Simulation summary

formula, space group, case, theory, result
monoclinic Cd₂OF₂, Cc, -, the Bethe-Salpeter equation (on r2SCAN's bands), Bethe-Salpeter binding energy E_b of the first singlet exciton 0.385 eV; energy of the first bright exciton relative to the lowest singlet exciton 23 meV
monoclinic lithium silver chromium oxide (Li₃AgCr₂O₈), C2, -, the Bethe-Salpeter equation (on r2SCAN's bands), "Bethe-Salpeter binding energy E_b of the first singlet exciton 1.122 eV; energy of the first bright exciton relative to the lowest singlet exciton 0.000 meV; total oscillator strength of the lowest bright exciton 0.12 per nm³; oscillator strength f of the lowest-energy bright exciton, maximized over light polarization 0.4 per nm³; ΔE_ST 266.0 meV"
wolframite InNbO₄, -, -, the Bethe-Salpeter equation (on r2SCAN's bands), "Bethe-Salpeter binding energy E_b of the first singlet exciton 0.745 eV; energy of the first bright exciton relative to the lowest singlet exciton 104 meV; total oscillator strength of the lowest bright exciton 0.77 per nm³; oscillator strength f of the lowest-energy bright exciton, maximized over light polarization 2.3 per nm³; ΔE_ST 96.9 meV"
rhombohedral potassium scandium sulfide (KScS₂), R3̄m, -, the Bethe-Salpeter equation (on r2SCAN's bands), "Bethe-Salpeter binding energy E_b of the first singlet exciton 0.512 eV; energy of the first bright exciton relative to the lowest singlet exciton 64 meV; offset above S_1 of the lowest singlet exciton that is not optically dark 64 meV; total oscillator strength of the lowest bright exciton 4.76 per nm³; oscillator strength f of the lowest-energy bright exciton, maximized over light polarization 7.1 per nm³; ΔE_ST 38.2 meV"
Hg2ZnCl4, Pnma, -, the Bethe-Salpeter equation (on r2SCAN's bands), "Bethe-Salpeter binding energy E_b of the first singlet exciton 0.654 eV; energy of the first bright exciton relative to the lowest singlet exciton 0.000 meV; offset above S_1 of the lowest singlet exciton that is not optically dark 0.000 meV; total oscillator strength of the lowest bright exciton 1.31 per nm³; oscillator strength f of the lowest-energy bright exciton, maximized over light polarization 3.9 per nm³; ΔE_ST 510.2 meV"
tetragonal CsLi(N₃)₂, I4̄2d, gap: G0W0, the Bethe-Salpeter equation (on r2SCAN's bands), Bethe-Salpeter binding energy E_b of the first singlet exciton 3.700 eV; energy of the first bright exciton relative to the lowest singlet exciton 2641 meV; offset above S_1 of the lowest singlet exciton that is not optically dark 412 meV; ΔE_ST 1048.5 meV
cubic BaZrO₃, -, gap: G0W0, the Bethe-Salpeter equation (on r2SCAN's bands), "Bethe-Salpeter binding energy E_b of the first singlet exciton 0.346 eV; energy of the first bright exciton relative to the lowest singlet exciton 19 meV; offset above S_1 of the lowest singlet exciton that is not optically dark 19 meV; total oscillator strength of the lowest bright exciton 2.22 per nm³; oscillator strength f of the lowest-energy bright exciton, maximized over light polarization 2.2 per nm³; ΔE_ST 23.9 meV"
hexagonal AlB₄O₆N, P6₃mc, gap: G0W0, the Bethe-Salpeter equation (on r2SCAN's bands), "Bethe-Salpeter binding energy E_b of the first singlet exciton 0.894 eV; energy of the first bright exciton relative to the lowest singlet exciton 411 meV; offset above S_1 of the lowest singlet exciton that is not optically dark 6 meV; total oscillator strength of the lowest bright exciton 0.38 per nm³; oscillator strength f of the lowest-energy bright exciton, maximized over light polarization 0.6 per nm³; ΔE_ST 211.8 meV"
SiH2, Cmcm, -, the Bethe-Salpeter equation (on r2SCAN's bands), "Bethe-Salpeter binding energy E_b of the first singlet exciton 0.847 eV; energy of the first bright exciton relative to the lowest singlet exciton 0.000 meV; total oscillator strength of the lowest bright exciton 10.69 per nm³; oscillator strength f of the lowest-energy bright exciton, maximized over light polarization 32.1 per nm³; ΔE_ST 286.7 meV"
orthorhombic YSCl, Pmmn, -, the Bethe-Salpeter equation (on r2SCAN's bands), Bethe-Salpeter binding energy E_b of the first singlet exciton 0.399 eV; ΔE_ST 101.4 meV
triclinic Hg₃Al₂S₂Br₄, P1̄, -, the Bethe-Salpeter equation (on r2SCAN's bands), "Bethe-Salpeter binding energy E_b of the first singlet exciton 0.441 eV; energy of the first bright exciton relative to the lowest singlet exciton 0.000 meV; offset above S_1 of the lowest singlet exciton that is not optically dark 0.000 meV; total oscillator strength of the lowest bright exciton 5.81 per nm³; oscillator strength f of the lowest-energy bright exciton, maximized over light polarization 17.4 per nm³; ΔE_ST 613.5 meV"
trigonal HgBrF, P3̄m1, -, the Bethe-Salpeter equation (on r2SCAN's bands), "Bethe-Salpeter binding energy E_b of the first singlet exciton 0.888 eV; energy of the first bright exciton relative to the lowest singlet exciton 0.000 meV; total oscillator strength of the lowest bright exciton 0.22 per nm³; oscillator strength f of the lowest-energy bright exciton, maximized over light polarization 0.3 per nm³; ΔE_ST 345.9 meV"
trigonal bismuth aluminum tungsten oxide (BiAlWO₆), P3, -, the Bethe-Salpeter equation (on r2SCAN's bands), "Bethe-Salpeter binding energy E_b of the first singlet exciton 0.365 eV; energy of the first bright exciton relative to the lowest singlet exciton 126 meV; total oscillator strength of the lowest bright exciton 0.97 per nm³; oscillator strength f of the lowest-energy bright exciton, maximized over light polarization 1.5 per nm³; ΔE_ST 58.1 meV"
trigonal bismuth uranium oxide (Bi₂UO₆), P3̄m1, -, the Bethe-Salpeter equation (on r2SCAN's bands), Bethe-Salpeter binding energy E_b of the first singlet exciton 0.314 eV; energy of the first bright exciton relative to the lowest singlet exciton 109 meV; ΔE_ST 2.1 meV
SrIn2O4, Fd-3m, -, the Bethe-Salpeter equation (on r2SCAN's bands), Bethe-Salpeter binding energy E_b of the first singlet exciton 0.300 eV; ΔE_ST 27.9 meV
trigonal GeMoN₂S, P3m1, gap: G0W0, the Bethe-Salpeter equation (on r2SCAN's bands), "Bethe-Salpeter binding energy E_b of the first singlet exciton 0.188 eV; E(first bright exciton) − E(S_1) 0.000 meV; offset above S_1 of the lowest singlet exciton that is not optically dark 0.000 meV; total oscillator strength of the lowest bright exciton 1.63 per nm³; oscillator strength f of the lowest-energy bright exciton, maximized over light polarization 2.5 per nm³"
trigonal Mo₂PoO₈, P3m1, -, the Bethe-Salpeter equation (on r2SCAN's bands), "Bethe-Salpeter binding energy E_b of the first singlet exciton 0.912 eV; energy of the first bright exciton relative to the lowest singlet exciton 114 meV; total oscillator strength of the lowest bright exciton 4.97 per nm³; oscillator strength f of the lowest-energy bright exciton, maximized over light polarization 7.4 per nm³; ΔE_ST 467.4 meV"
dolomite-type BaTi(BO3)2, R-3, gap: G0W0, the Bethe-Salpeter equation (on r2SCAN's bands), "Bethe-Salpeter binding energy E_b of the first singlet exciton 1.160 eV; energy of the first bright exciton relative to the lowest singlet exciton 486 meV; offset above S_1 of the lowest singlet exciton that is not optically dark 486 meV; total oscillator strength of the lowest bright exciton 0.20 per nm³; oscillator strength f of the lowest-energy bright exciton, maximized over light polarization 0.3 per nm³; ΔE_ST 48.3 meV"
InOBr, Pmmn, -, the Bethe-Salpeter equation (on r2SCAN's bands), Bethe-Salpeter binding energy E_b of the first singlet exciton 0.318 eV; energy of the first bright exciton relative to the lowest singlet exciton 36 meV; offset above S_1 of the lowest singlet exciton that is not optically dark 0.000 meV
cubic K₂SiF₆, -, -, the Bethe-Salpeter equation (on r2SCAN's bands), Bethe-Salpeter binding energy E_b of the first singlet exciton 2.052 eV; energy of the first bright exciton relative to the lowest singlet exciton 720 meV; total oscillator strength of the lowest bright exciton 11.78 per nm³; ΔE_ST 310.3 meV
triclinic sodium indium rhodium fluoride (Na₂InRhF₈), P1̄, -, the Bethe-Salpeter equation (on r2SCAN's bands), Bethe-Salpeter binding energy E_b of the first singlet exciton 4.105 eV; ΔE_ST 640.2 meV
Na2LiBe2F7, P-421m, gap: G0W0, the Bethe-Salpeter equation (on r2SCAN's bands), "Bethe-Salpeter binding energy E_b of the first singlet exciton 2.295 eV; energy of the first bright exciton relative to the lowest singlet exciton 65 meV; offset above S_1 of the lowest singlet exciton that is not optically dark 65 meV; total oscillator strength of the lowest bright exciton 0.30 per nm³; oscillator strength f of the lowest-energy bright exciton, maximized over light polarization 0.4 per nm³; ΔE_ST 234.8 meV"
trigonal calcium lead iodide (CaPb₂I₆), P3̄1m, -, the Bethe-Salpeter equation (on r2SCAN's bands), Bethe-Salpeter binding energy E_b of the first singlet exciton 0.309 eV; ΔE_ST 135.8 meV
BaHCl, P4/nmm, -, the Bethe-Salpeter equation (on r2SCAN's bands), Bethe-Salpeter binding energy E_b of the first singlet exciton 0.512 eV; energy of the first bright exciton relative to the lowest singlet exciton 451 meV; ΔE_ST 121.9 meV